Computed values

## Pt2NiAg (space group R-3m), (11-20) surface plane, d_slab = 5.5 Å
HISS results
work function Φ: 4.6 eV

## CrRh8 (space group I4/mmm)
MS-PBEl results
DOS near EF (about ±0.4 eV): 1.016 states/eV per atom

## CsCl-type LaTl (space group Pm-3m)
r²SCAN results
DOS near EF (about ±0.2 eV): 0.756 states/eV per atom
average Fermi velocity: 3.285 10⁵ m/s

## Mn2Fe4Pt3Ni3 (space group P4mm), Cu on the Ni site (Cu(Ni)) (site 3 of 3), doped with 16.7% copper
GGA-PBEsol results
DOS near EF (about ±0.4 eV): 0.937 states/eV per atom
spin polarization around the Fermi energy: -30.25 %

## In3GaAl4As8 (space group Pm), B on the Al site (B(Al)) (site 2 of 4), doped with 25% boron
optB86b-vdW results
calculated max. energy gap near EF: 0.282 eV
calculated HOMO-LUMO gap: 0.282 eV

## Hf2IrPd (space group C2/m), (001) surface plane, d_slab = 6.6 Å
GGA-PBEsol results
surface energy γ: 2.2 J m⁻²

## Hg5S2Te3 (space group I-4m2), (100) surface, 8.9 Å film
GGA-PBEsol results
remark: doubtful: the cells may differ in a second way, such as a distortion that only some of them made, so their differences needn't come from the stated change
calculated lowest direct band-gap energy E_dir: 0.376 eV

## CoPt3Ni3, (010)-oriented film, about 7 Å thick, orientation given in the ordered crystal's axes, with ruthenium in place of the outermost platinum
HSE06 results
DOS near EF (about ±0.2 eV): 0.308 states/eV per atom
spin polarization around the Fermi energy: -17.49 %
largest atomic spin magnetic moment: 2.404 Bohr magnetons

## Si6Ge5Sn (space group P-4m2), As on the Ge site (As(Ge)) (site 3 of 3), site fraction 1/20
r²SCAN results
substitution energy: 0.4 eV

## HfSHBr (space group R3m), sheet, 1 layer
rev-vdW-DF2 results
remark: doubtful
EA: 4.4 eV

## InAl5N4P2 (space group Cm), neutral O interstitial, 36-atom cell, from the pure elements
optB88-vdW results
remark: doubtful: it includes the strain energy of another functional's geometry
formation energy E_f: -1.8 eV

## KSr2InBr6 (space group R3)
GGA-PBEsol results
length of lattice vector a: 7.997 angstrom
c: 20.31 angstrom

## EuZn2 (space group Imma)
GGA-PBEsol results
volume: 21 Å^3/atom

## Hf4TaSb4 (space group I4/m)
r²SCAN results
volume: 24 Å^3/atom

## Mn2AlB2 MAB phase, Cr on the Al site (Cr(Al)), site fraction 1/5
r²SCAN results
substitution energy: 0.8 eV

## TiPd2 (space group I4/mmm), In on the Ti site (In(Ti)), site fraction 1/9
GGA-PBEsol results
DOS near EF (about ±0.4 eV): 0.631 states/eV per atom

## ordered ScP0.5As0.5 (space group P4/mmm), Sb on the As site (Sb(As)), site fraction 1/8
optB88-vdW results
substitution energy: 1.5 eV

## ordered Sn0.125Ge0.25Si0.625 (space group P-42m), Ga on the Sn site (Ga(Sn)), site fraction 1/4
r²SCAN results
length of lattice vector a: 5.611 angstrom
c: 5.594 angstrom
doped-site bond distance d_avg, averaged over the 4 nearest neighbours: 2.379 angstrom
volume change per atom: -1.530 %

## GeAs2Te4 (space group R-3m)
HSE06 results
calculated max. energy gap near EF: 0.545 eV
calculated HOMO-LUMO gap: 0.545 eV

## Fr2Sb2As (space group Fmmm)
r²SCAN results
formation energy: -0.5 eV per atom

## PtNi2Ge4 (space group R-3m), (0001) surface, 16.9 Å film
LDA results
work function Φ: 4.3 eV

## PtS (space group P4_2/mmc), P on the S site (P(S)), +1.5% biaxial strain in the (001) plane, 1/16 doping
MACE-MPA-0 (machine-learned potential) results
substitution energy: 0.2 eV

## Ca3Mg3In2 (space group P-62m)
rev-vdW-DF2 results
DOS near EF (about ±0.4 eV): 0.663 states/eV per atom

## Sr2Zn7Al (space group C222), Na on the Sr site (Na(Sr)), site fraction 1/6
r²SCAN results
substitution energy: 1.5 eV